Calculated properties

compound, symmetry, functional, minimum optical phonon frequency ω_min at the Γ point (imaginary modes negative) [cm-1]
Co1 Ir2 Zn1, R3m, r²SCAN, 61.86
Li2YO6I, R-3, SevenNet-l3i5 (machine-learned potential), 153.9